{"formula": "tetragonal GaCuMg4", "sg": "I422", "case": "+2.4% biaxial strain in the (110) plane, other dimensions held", "xc": "r2SCAN", "density of states within about 0.2 eV of the Fermi level [states/eV per atom]": 0.332, "mean in-plane stress, positive in tension [GPa]": 2.903}
{"formula": "rhombohedral Al4CoRh2Ag", "sg": "R-3m", "xc": "optB88-vdW", "density of states within about 0.2 eV of the Fermi level [states/eV per atom]": 0.502}
{"formula": "orthorhombic Ni4Pt3Co", "sg": "Imm2", "case": "+2% biaxial strain in the (100) plane, other dimensions held", "xc": "HSE06", "magnetic moment [μB/atom]": 0.87}
{"formula": "triclinic C6H6In2F2Se4", "sg": "P-1", "case": "at 1 GPa", "xc": "HSE06+D3", "electron effective mass [m_e]": 0.84}
{"formula": "monoclinic AlCu4Co2", "sg": "C2/m", "xc": "EAM (force field)", "remark": "doubtful: it relaxed to a cell whose proportions differ from the given one's by over 8%", "bulk modulus [GPa]": 95}
{"formula": "orthorhombic TiZr2HfS8", "sg": "C222", "xc": "MACE-MPA-0 (machine-learned potential)", "volume [Å³/atom]": 23.0}
{"formula": "cubic TlPdZrLi", "sg": "P-43m", "xc": "HSE06", "remark": "doubtful: it includes the strain energy of another functional's geometry", "formation energy [eV/atom]": -0.45}
{"formula": "orthorhombic Pd2PtCo", "sg": "Pmmm", "xc": "WC", "density of states within about 0.2 eV of the Fermi level [states/eV per atom]": 1.147, "mean Fermi velocity [10⁵ m/s]": 3.053, "spin polarisation near the Fermi level [%]": -51.46, "largest spin moment on one atom [μB]": 2.054}
{"formula": "trigonal Bi2Ti3ZrP2", "sg": "P3m1", "xc": "LDA", "formation energy [eV/atom]": -0.93}
{"formula": "tetragonal ordered BaTe0.5Se0.5", "sg": "P4/mmm", "xc": "GW (G₀W₀@HSE06)", "computed band gap [eV]": 2.18}
{"formula": "monoclinic HfSTe", "sg": "P2/m", "xc": "r2SCAN+rVV10", "formation energy [eV/atom]": -1.41}
{"formula": "orthorhombic ordered Cd0.5Mg0.5O", "sg": "Cmc21", "xc": "PBEsol", "shear modulus (Hill average) [GPa]": 35.56, "Young's modulus (Hill average) [GPa]": 97.18, "Poisson's ratio (Hill average)": 0.366, "longitudinal speed of sound in a polycrystal [km/s]": 5.592, "transverse speed of sound in a polycrystal [km/s]": 2.567}
{"formula": "trigonal ScY3La2Se9", "sg": "P3m1", "xc": "M06-HF", "computed band gap [eV]": 6.33}
{"formula": "tetragonal GaMn2Ta", "sg": "P4/mmm", "case": "+1.2% biaxial strain in the (001) plane", "xc": "r2SCAN", "remark": "doubtful: it relaxed to a cell whose proportions differ from the given one's by over 8%", "density of states within about 0.2 eV of the Fermi level [states/eV per atom]": 0.706, "mean Fermi velocity [10⁵ m/s]": 2.794, "spin polarisation near the Fermi level [%]": 39.14, "largest spin moment on one atom [μB]": 2.623, "energy relative to the unstrained cell [meV/atom]": -0.633, "mean in-plane stress, positive in tension [GPa]": -1.677}
{"formula": "triclinic C6H14F2N2O10Sn2", "sg": "P-1", "case": "at 2 GPa", "xc": "TASK", "computed smallest direct gap [eV]": 3.369}
{"formula": "monoclinic FeO4", "sg": "C2/c", "case": "at 1.5 GPa", "xc": "rev-vdW-DF2", "onset of strong absorption (10 per μm) [eV]": 1.089, "reflectance at 589 nm [%]": 33.78, "refractive index at 589 nm": 2.112, "extinction coefficient at 589 nm": 1.753, "refractive index at 193 nm": 0.226, "extinction coefficient at 193 nm": 1.801}
{"formula": "MoPt3", "sg": "R-3m", "xc": "MACE-MPA-0 (machine-learned potential)", "formation energy [eV/atom]": -0.19}
{"formula": "tetragonal Al3MgSr", "sg": "I-4m2", "xc": "PBEsol", "volume [Å³/atom]": 23.1}
{"formula": "ReFe4Co4Ni", "sg": "P4mm", "xc": "SevenNet-l3i5 (machine-learned potential)", "remark": "doubtful: it relaxed to a cell whose proportions differ from the given one's by over 8%; without LO-TO splitting", "highest zone-center phonon [cm-1]": 342}
{"formula": "tetragonal CaPb2NAs", "sg": "P4/mmm", "xc": "rev-vdW-DF2", "density of states within about 0.2 eV of the Fermi level [states/eV per atom]": 0.395}
{"formula": "infinite-layer CuCaO2", "xc": "LDA", "volume [Å³/atom]": 11.1}
{"formula": "trigonal NbHf2Se2Te4", "sg": "P3m1", "case": "+3% biaxial strain in the (0001) plane", "xc": "MN12-SX", "computed band gap [eV]": 0.00}
{"formula": "orthorhombic MgHg3S2Se2", "sg": "Cmm2", "xc": "B1WC", "computed smallest direct gap [eV]": 0.921, "median energy of the optical transitions [eV]": 4.647}
{"formula": "UPt2P2", "sg": "P4/nmm", "xc": "PBEsol", "remark": "doubtful", "density of states within about 0.2 eV of the Fermi level [states/eV per atom]": 1.806, "spin polarisation near the Fermi level [%]": 79.45}